Calculated properties

zircon lutetium orthovanadate(1 0 0) slab, slab: large / the study of adsorption in HSE06 (starting from r2SCAN's structures) / HSE06 adsorption energy of H2O -0.77 eV
hexagonal Sr3AsP2 (space group P-62m, no. 189) / HSE06 / computed Eg 1.06 eV
orthorhombic ScRhSi(0 0 1) slab (space group Pnma, no. 62) / r2SCAN+rVV10 / vacuum work function 3.05 eV
Hf3C2N (space group P-3m1), dilute Ni solute / r2SCAN / solution energy of Ni 1.38 eV / ΔH_sol(Ni) at saturation 2.20 eV / change in supercell volume due to one Ni atom 9.0 Å3
tetragonal AgHg2GaS4 (space group I-42m, no. 121) / the study of doping limits (r2SCAN, against HSE06's band edges) / upper limit of the Fermi level under n-type doping, measured down from the CBM -0.19 eV / p-type doping limit above the VBM 0.54 eV
monoclinic Er3CuGa3(2 0 -1) slab (space group C2/m, no. 12) / r2SCAN / E_surf 0.99 J/m^2
β-silicon carbide, B_{C} defect / r2SCAN, against HSE06's band edges / distance of the deepest charge transition level from the closer band edge 0.79 eV / acceptor ionization energy 0.79 eV / classical capture barrier height in the configuration coordinate diagram 1.00 eV / acceptor PL peak energy 1.12 eV
orthorhombic stannous sulfate (space group Pnma, no. 62) / G0W0 from r2SCAN / computed electronic energy gap Eg in the G0W0 approximation 6.56 eV
Ba2PdAl (space group R3m) / r2SCAN+rVV10 / formation energy per atom -0.44 eV atom⁻¹
rhombohedral AlGeSe (space group R-3m, no. 166) / r2SCAN+rVV10 / modulus of rigidity (G) 23 GPa / elastic modulus (E) 57 GPa
orthorhombic Na2MgBr2Cl2 (space group Pbam, no. 55) / r2SCAN+rVV10 / V/N 23.9 Å^3/atom
rhombohedral Ag6Au7 (space group R-3m, no. 166) / r2SCAN+rVV10 / formation energy per atom 0.03 eV atom⁻¹
monoclinic Ag2HgSnTe2Se2(1 0 0) slab (space group C2, no. 5) / r2SCAN+rVV10 / electron affinity (semilocal DFT) 4.83 eV / ionization energy (IE) calculated with a semilocal XC functional 4.95 eV
Hf6C2N3 (space group P-31m) / r2SCAN / K0 227 GPa
tetragonal Zr2TaGe2(2 0 1) slab (space group P4/mbm, no. 127) / r2SCAN+rVV10 / E_surf 2.24 J/m^2
orthorhombic Rb2AuCd (space group Cmcm, no. 63) / r2SCAN+rVV10 / modulus of rigidity (G) 6 GPa / elastic modulus (E) 16 GPa